RPBE run on W at the Ir(111)/3C-SiC(111) coincidence interface with Si-terminated SiC, one solute atom per 0.77 nm², matched at 4:3 surface cells, rotated by 30°, SiC strained by 1.9% and 1.9% (remark: the same calculation in r2SCAN missed its lab check; an idealized interface, with no sites tried inside the SiC; the conductor would break within itself first) finished: change in Griffith work of interfacial separation per solute atom (Rice-Wang, negative if embrittling), solute on the iridium fracture surface = -0.28 eV
DFT-HSE06 run on corundum (Al2O3), Al vacancy complexed with Zn incorporated on the Al sublattice, charge -1, spin 3/2, about C1 symmetry, nucleus: O with 2 Al at 1.85 to 1.91 Å and 1 Zn at 2.14 Å, 3.12 Å from the atom with the most spin (remark: the ground state is unsure) finished: smallest-magnitude principal value of the ¹⁷O hyperfine tensor = 21.8 MHz, ¹⁷O principal hyperfine coupling constant (middle by magnitude) = 23.6 MHz, largest-magnitude principal value of the ¹⁷O hyperfine tensor = -93.0 MHz, core-polarization contribution to the ¹⁷O isotropic hyperfine coupling constant = 33.0 MHz
TASK run on interstitial O near the interface of amorphous SiO2 on amorphous InGaZnO4, 3.7 Å into the amorphous InGaZnO4 from interface 1, bonded to 1 O at charge +2, bonded to 2 Ga + 1 In at charge -2 (remark: one site in one model; includes a wider rearrangement of the stack; the defect moves or rebonds away from this site; its depth differs with its charge; the same calculation in HSE06 missed its lab check) finished: effective correlation energy U_eff at charge state 0 = 0.97 eV
PBEsol ΔSCF on r2SCAN+rVV10 geometries run on (-111)-oriented monoclinic ZrO2 after surface hydroxylation (4.5 × 10¹⁴ OH/cm² in bridging sites), O atom (bonded to C and Si, and to Zr of the surface) of intact adsorbed SiMe3(OMe), coverage 0.75 per nm² (remark: not checked against measurements; a bond of the surface opens) finished: core-level O 1s binding-energy shift (relative to O bonded to C and Si in gaseous SiMe3(OMe)) = -0.11 eV